crystal; system; theory; remark; shortest bond length O-Ga [Å]; longest bond length O-Ga [Å]; bond length O-Al (to the adsorbate) [Å]
pristine (010) facet of β-phase Ga2O3; "surface O atom (bonded to 2 Ga, and to Al of the adsorbate; 0.4 Å above the adsorbate-free surface's top heavy atom) beside reacted AlMe2Cl (split into CH3AlCl (on Ga and O) and CH3 (on Ga)), coverage = 0.73/nm2"; r2SCAN+rVV10; "the surface is metastable, as it has a lower form; other products may be lower"; 1.88; 1.91; 1.82